Calculated properties

## hexagonal Co2Ge
PET-OMat-S (machine-learned potential) results
formation energy from the elements: -0.09 eV per atom

## MnFe2Pt2Co5 [P4mm, No. 99]
PBEsol results
formation energy from the elements: 0.01 eV per atom